Computed values

Formula	System	Functional	Remark	Hafnium 4f7/2 core-electron binding energy shift (ΔCEBE) from the same level in the substrate [eV]	ΔBE_initial(Hf 4f7/2) vs. substrate peak [eV]	Hf 4f7/2 final-state shift vs. the substrate line [eV]
a-HfO₂ (6.7 F/nm²)	surface Hf atom (bonded to 5 O and F, and to F of the adsorbate; 3.3 Å below the adsorbate-free surface's top heavy atom) beside intact adsorbed MoF6, adsorption density 0.84 nm⁻²	r2SCAN ΔSCF on r2SCAN+rVV10 geometries	its lab check passed, but had no case like this; one small patch, and a learned potential made the glass; the surface is metastable, as it has a lower form; a bond of the surface opens; less sure for a transition metal in a compound	0.52	0.39	0.13